Computed values

LC-ωPBE-D3(BJ)/SMD//B3LYP-D4 gives the aqueous Ge(OGeH3)2(OH)-OGeH3 + HF + H3O⁺ reaction (Ge–O cleavage, GeO2 cluster model) (associative route in 1 M pre-associated etchant with 3 extra explicit solvent waters) (remark: this method missed its lab check) a Gibbs energy change ΔG for forming the prereaction complex from the separated reactants at 25 °C of 12.1 kJ/mol, a Gibbs activation energy ΔG‡ of TS1 measured from the separate reactants (2 H transfers with formation of the Ge-F bond, 25 °C) of 38.3 kJ/mol, a ΔG(separated reactants → intermediate adduct) at 25 °C of 8.6 kJ/mol, a G(TS2) − G(separated reactants) for the Ge–O bond-breaking step at 25 °C of 24.4 kJ/mol and a Gibbs free energy of the product complex relative to the separated reactants at 25 °C of 9.2 kJ/mol. HSE06 gives Gd on Sb's site in BiSbTe3 (P2/m) (an ordered alloy, with the pure elements as reservoirs) (remark: an unsure finite-size correction; the guest's 4f shell is frozen; not checked against measurements) a formation energy with the Fermi level at midgap of -3.70 eV, an equilibrium charge state for a mid-gap Fermi level of 0.00 e and a charge-state 0 formation energy (E_F at the VB maximum) of -3.70 eV.